First-principles data

Sc₂UO₆ [P4₂/mnm, #136] was studied in Boltzmann equation in r²SCAN, where its Wigner coherence term as a fraction of the total lattice thermal conductivity at 300 K (r2SCAN, Boltzmann transport) equals 5.20 %, its ratio of κL in the most conductive direction to that in the least conductive at 300 K (Boltzmann transport, r²SCAN) equals 1.06, its smallest eigenvalue of the κL tensor at 300 K (r2SCAN-BTE) equals 8.50 W/m-K, its average phonon linewidth-to-frequency ratio at 300 K from the Boltzmann transport equation with r2SCAN equals 1.82 % and its Tr(κL)/3 at 300 K from DFT (r2SCAN) and the Boltzmann transport equation equals 8.85 W/m-K.
Within r²SCAN+rVV10, Cu₂In₂Te₃S [C2, #5] is found to have an enthalpy of formation of -0.4 eV atom⁻¹.
Within HSE, cotunnite-type CaH2 [Pnma] is found to have a calculated smallest direct gap of 4.88 eV.
Within r²SCAN+U, Mn₂VO₅ [C2/m, #12] is found to have a calculated smallest direct gap of 0.52 eV.
NiMnO2(OH) [Cmc21] was studied in r²SCAN, with HSE06's ε∞, where its static εr equals 9.
Within HSE, Gd6MnPo2 [P-62m] is found to have a phonon MFP at 50% of cumulative κL at 300 K from the HSE06 Boltzmann transport equation of 11.2 nm and a four-phonon scattering fraction for heat-carrying phonons at 300 K (BTE, HSE06) of 7.4 %.
Ba₂GeO₄ [I4/mmm, #139] was studied in r²SCAN0, where its cell volume per atom equals 15 Å^3/atom.
inverse trirutile Cr₂WO₆ [P4₂/mnm, #136] (temperature: 300, grain: 50) was studied in r²SCAN (remark: without scattering by spins), where its largest principal value of the r2SCAN BTE lattice thermal conductivity tensor at 300 K equals 24.44 W/m-K, its isotopically pure average lattice thermal conductivity at 300 K (r2SCAN, BTE) equals 24.16 W/m-K, its lattice thermal conductivity along the a axis at 300 K from the Boltzmann transport equation with r2SCAN equals 23.59 W/m-K, its b-axis lattice thermal conductivity at 300 K from the Boltzmann transport equation with r2SCAN equals 23.59 W/m-K and its κL along c at 300 K (r2SCAN-BTE) equals 24.44 W/m-K.
GaCrF6 [R-3] was studied in r²SCAN+U, where its net magnetic moment μ equals 0.4 μ_B/atom.
Within r²SCAN, Sc₃AsTe₂ [C2/m, #12] is found to have an enthalpy of formation of -1.4 eV atom⁻¹.
Na₂GeP₂ [Ibam, #72] was studied in r²SCAN's bands fitted to HSE06's (with spin-orbit coupling), where its SOC-included HSE06 gap of the input bands equals 1.44 eV.
Within r²SCAN, FeCo₃Ge [P2₁3, #198] is found to have a density ρ of 8.60 g/cm³, an energy above the lowest-energy combination of other phases of 245 meV per atom, an atomization energy per atom of 4.46 eV atom⁻¹ and a N(EF) of 0.74 per eV per atom.